DFT results

At the PET-OMat-S (machine-learned potential) level, GaPdRuZr [I-4m2, #119] (remark: without LO-TO splitting) shows a highest Γ-point phonon frequency of 213 1/cm.

According to MACE-MPA-0 (machine-learned potential), Fe<sub>2</sub>Sr<sub>2</sub>OS<sub>2</sub>Cl<sub>2</sub> [I4/mmm, #139] (remark: without LO-TO splitting) has a highest Γ-point phonon frequency of 285 1/cm.

According to PET-OMat-S (machine-learned potential), SnPd<sub>4</sub>Y<sub>2</sub>Si<sub>3</sub> [Amm2, #38] (on the lattice of Y2Mn4SnSi3) (remark: without LO-TO splitting) has a highest Γ-point phonon frequency of 450 1/cm.

At the PET-OMAD-S (machine-learned potential) level, SnHg3ZnTe5 [R3m] (remark: without LO-TO splitting) shows a highest Γ-point phonon frequency of 172 1/cm.

According to DFT-PBEsol, CuPd<sub>2</sub>Fe [P4/mmm, #123] (remark: without LO-TO splitting) has a highest Γ-point phonon frequency of 256 1/cm.

At the DFT-r2SCAN level, Ba4PoTe3 [Pm-3m] (remark: without LO-TO splitting) shows a highest Γ-point phonon frequency of 97 1/cm.

At the DFT-PBEsol level, Sr4Ga6O12Te [I-43m] (remark: without LO-TO splitting) shows a highest Γ-point phonon frequency of 792 1/cm.

At the DFT-r2SCAN level, CdIn4P4S [R3m] (remark: without LO-TO splitting) shows a highest Γ-point phonon frequency of 331 1/cm.

According to DFT-r2SCAN, TiCu3 [Fm-3m] (remark: without LO-TO splitting) has a highest Γ-point phonon frequency of 274 1/cm.

According to DFT-PBEsol, Sc<sub>2</sub>CuLiS<sub>4</sub> [I-42m, #121] (remark: without LO-TO splitting) has a highest Γ-point phonon frequency of 356 1/cm.

At the DFT-r2SCAN level, InGa<sub>3</sub>P<sub>3</sub>Sb [Amm2, #38] (remark: without LO-TO splitting) shows a highest Γ-point phonon frequency of 350 1/cm.

At the PET-OMat-S+D3(BJ) (machine-learned potential) level, Cs2CaO2 [P-3m1] (remark: without LO-TO splitting) shows a highest Γ-point phonon frequency of 395 1/cm.

According to DFT-HSE06, CuPd<sub>3</sub> [Pm-3m, #221] (remark: without LO-TO splitting) has a highest Γ-point phonon frequency of 228 1/cm.

At the DFT-PBEsol level, RhMn<sub>4</sub>Ta [F-43m, #216] (remark: without LO-TO splitting) shows a highest Γ-point phonon frequency of 346 1/cm.

At the DFT-PBEsol level, CaSrBaF<sub>6</sub> [Imm2, #44] (remark: without LO-TO splitting) shows a highest Γ-point phonon frequency of 344 1/cm.

At the DFT-r2SCAN level, Ca2BeN2 [I4/mmm] (on the lattice of Sr2BeN2) (remark: without LO-TO splitting) shows a highest Γ-point phonon frequency of 1094 1/cm.

According to SevenNet-l3i5 (machine-learned potential), Au<sub>2</sub>BaBP [I4mm, #107] (remark: doubtful: it relaxed to a cell whose proportions differ from the given one's by over 8%; without LO-TO splitting) has a highest Γ-point phonon frequency of 675 1/cm.

At the PET-MAD-S 1.6+D3(BJ) (machine-learned potential) level, Ag3TaSe4 [P-43m] (remark: without LO-TO splitting) shows a highest Γ-point phonon frequency of 248 1/cm.

According to DFT-PBEsol, BaAl<sub>2</sub>O<sub>4</sub> (barium aluminate) [P6<sub>3</sub>22, #182] (+5.4% shear strain between [1-100] and [0001]) (remark: without LO-TO splitting) has a highest Γ-point phonon frequency of 913 1/cm.

According to rVV10, HfSn<sub>2</sub>SiO<sub>6</sub> [R3, #146] (-3% biaxial strain in the (0001) plane) (remark: without LO-TO splitting) has a highest Γ-point phonon frequency of 703 1/cm.

According to HISS, TiAgF6 [P-1] (+1.5% biaxial strain in the (001) plane) (remark: without LO-TO splitting) has a highest Γ-point phonon frequency of 686 1/cm.

According to GFN1-xTB (tight binding), Ga<sub>2</sub>InBP<sub>4</sub> [R3m, #160] (-0.5% biaxial strain in the (0001) plane) (remark: without LO-TO splitting) has a highest Γ-point phonon frequency of 650 1/cm.

At the DFT-PBEsol level, BiSbO3 [Pna21] (+1.5% uniaxial strain along [100]) (remark: without LO-TO splitting) shows a highest Γ-point phonon frequency of 633 1/cm.

At the DFT-PBEsol level, Hg<sub>2</sub>Ag<sub>4</sub>CaSr<sub>5</sub> [C2/m, #12] (on the lattice of Sr5CaAg4Zn2) (remark: without LO-TO splitting) shows a highest Γ-point phonon frequency of 161 1/cm.

According to DFT-HSE06, VBaO<sub>2</sub> [R-3m, #166] (remark: not the ground state; without LO-TO splitting) has a highest Γ-point phonon frequency of 439 1/cm.

According to DFT-HSE06, ZnNiNa<sub>2</sub>O<sub>4</sub> [P2/m, #10] (-1.2% uniaxial strain along [100]) (remark: without LO-TO splitting) has a highest Γ-point phonon frequency of 596 1/cm.

At the DFT-PBEsol level, CuIrBa<sub>2</sub> [R3m, #160] (-1.5% biaxial strain in the (0001) plane) (remark: without LO-TO splitting) shows a highest Γ-point phonon frequency of 214 1/cm.

At the DFT-r2SCAN level, SnNi<sub>2</sub>Zr<sub>2</sub> [Cmmm, #65] (+1.5% biaxial strain in the (010) plane) (remark: without LO-TO splitting) shows a highest Γ-point phonon frequency of 243 1/cm.

At the DFT-PBEsol level, fluorite-type nickel disilicide (+1.5% biaxial strain in the (110) plane) (remark: without LO-TO splitting) shows a highest Γ-point phonon frequency of 334 1/cm.

At the DFT-PBEsol level, Mo<sub>2</sub>ZrHf<sub>3</sub>N<sub>6</sub> [P-6m2, #187] (remark: without LO-TO splitting) shows a highest Γ-point phonon frequency of 626 1/cm.

According to DFT-r2SCAN, MoTaN [P4/nmm, #129] (remark: without LO-TO splitting) has a highest Γ-point phonon frequency of 591 1/cm.

According to DFT-PBEsol, WTiC [Cm, #8] (remark: without LO-TO splitting) has a highest Γ-point phonon frequency of 766 1/cm.